Crystal; System; Functional; Quadrupole coupling eQVzz/h of ⁶⁹Ga [MHz]; Net spin on the atom (in its Voronoi cell) [electrons]
wurtzite GaN; fluorine at an interstitial site complexed with a gallium monovacancy, charge -1, spin 1/2, about C1 symmetry, nucleus: Ga with 4 N at 1.94 to 1.95 Å, 4.69 Å from the atom with the most spin; r²SCAN on HSE06 geometries; 2.53; 0.003